Calculated properties

formula  symmetry  functional  net magnetic moment μ [Bohr magnetons per atom]
monoclinic BaB5C2N2H3  Pc  DFT (r2SCAN)  0.00